Computed values

According to r2SCAN, Sc2AsSe(10-11) (R-3m) (terminated by half a plane of Se, with Sc beneath) has an outward displacement of the outermost Se atoms relative to the slab centre of 0.01 angstrom.
According to r2SCAN, YAl(010) (Cmcm) (Y-terminated, with Al beneath) has an outward displacement of the outermost Y atoms relative to the slab centre of -0.13 angstrom.